First-principles data

[DFT-PBEsol] TiCoCuAl (No. 25), (110) slab, d_slab = 6.5 Å: E_vac − E_F = 4.49 eV
[DFT-PBE] LaNiSnH2 (No. 194), (11-20) slab, d_slab = 4.4 Å: E_vac − E_F = 3.94 eV
[DFT-PBE] Sc4InN5 (No. 12), (100) slab, d_slab = 4.6 Å: E_vac − E_F = 3.25 eV
[DFT (LDA)] ZrTiGe2Si2 (No. 5), (100) slab, d_slab = 4.4 Å: E_vac − E_F = 4.29 eV
[DFT-PBEsol] HfZrN2Cl2, point defect Se_Cl (next to 3 Hf and 3 N) in a sheet, 1 out of 8 (remark: doubtful): E_vac − E_F = 6.27 eV
[optB88-vdW] rocksalt hafnium mononitride (No. 225), (001) slab, d_slab = 11.3 Å: E_vac − E_F = 2.38 eV [experimental value: HfN (Fm-3m): work function = 3.7 eV]
[DFT-PBEsol] tantalum disilicide (No. 139), (110) slab, d_slab = 9.3 Å: E_vac − E_F = 4.17 eV [experimental value: TaSi2 (P6222): work function = 4.71 eV (298 K)]
[DFT (LDA)] NbWSi4 (C2/m), (100) surface, 16.0 Å film: E_vac − E_F = 4.44 eV